Calculated properties

HSE06 hybrid DFT predicts that RuLaBa2O6 in R-3, rhombohedral (+2% axial strain in the [0001] direction) has an average transverse strain of -0.685 %.
HSE06 hybrid DFT gives Sn2InAg3 in P6/mmm, hexagonal a theoretical VBM–CBM gap of 0.00 eV.
PET-OMat-S (machine-learned potential) predicts that MnB4 in Immm, orthorhombic (+2.4% (100) biaxial strain) has an energy difference ΔE with respect to the unstrained lattice of 15.95 meV atom⁻¹ and an average in-plane stress (tensile positive) of 14.01 GPa.
HSE06 hybrid DFT predicts that Mg6Si2NF in Fm-3m (-1.6% biaxial strain in the (111) plane) has an energy difference ΔE with respect to the unstrained lattice of 4.197 meV atom⁻¹ and an average in-plane stress (tensile positive) of -2.786 GPa.
HSE06 hybrid DFT gives cubic SrTiO3 in Pm-3m (+3% shear strain between [001] and [110]) an average electron effective mass of 0.58 m₀. In experiments on SrTiO3 (Pm-3m), the electron mass is 1.3 m_e (density-of-states, degenerate n-type, Schottky barrier tunnelling).
SCAN+rVV10 predicts that GaIn3NAs3 in R3m, rhombohedral (under 8 GPa) has an electronic DOS in a window of about ±0.2 eV centered on the Fermi energy of 0.116 states/eV per atom.
DFT-LDA predicts that SnCd2La5 in I4/mcm, tetragonal (remark: doubtful: it includes the strain energy of another functional's geometry) has a formation energy of -0.35 eV atom⁻¹.
MACE-MPA-0 (machine-learned potential) predicts that Al2Cu4Co in I4mm, tetragonal has a formation energy of 0.03 eV atom⁻¹.
rVV10 gives C7H3F2P in P21/m, monoclinic a mean atomic volume of 12.8 Å³/atom.
HSE06 hybrid DFT predicts that Ge2Si3 in Imma (+1% biaxial strain in the (010) plane) has a theoretical minimum direct band gap of 1.008 eV.
rev-vdW-DF2 gives ZrSe2O6 in P-3m1, trigonal (+3% (0001) biaxial strain) an average electron effective mass of 0.80 m₀.
DFT (PBEsol) predicts that MoW9Ta2 in P-3m1, trigonal has a mean atomic volume of 15.9 Å³/atom.
PET-OMat-S+D3(BJ) (machine-learned potential) predicts that GdLaH2I4 in C2/m, monoclinic has a bulk modulus K of 26 GPa.
EAM (force field) predicts that Ag2AuPt in R-3m, rhombohedral (+2.4% axial strain in the [0001] direction) has a mean atomic volume of 16.3 Å³/atom.
HSE06 hybrid DFT gives Mo3Ti5 in P4/mmm, tetragonal (-1.5% axial strain in the [001] direction) a mean atomic volume of 16.2 Å³/atom.
DFT (PBEsol) predicts that AuPd4Fe in Pmmm, orthorhombic (90° spiral spin structure) has a maximum local spin moment of 3.156 μB and a relative energy ΔE (FM start = 0) of 70.19 meV per Fe atom.